First-principles data

Calculations on TaNbNi2 (P4/mmm) with r2SCAN yield a density of 11.58 g/cm³, a mean distance to the nearest neighbour of 2.699 Å, a lattice constant a of 3.852 Å, a lattice constant c of 3.782 Å and a mean distance from the Ni site to its 12 nearest neighbours of 2.707 Å.
With r2SCAN, we obtain for cubic CrMn2Pd (Fm-3m) a density of 7.165 g/cm³, a mean distance to the nearest neighbour of 2.723 Å, a lattice constant a of 6.289 Å and a mean distance from the Pd site to its 8 nearest neighbours of 2.723 Å.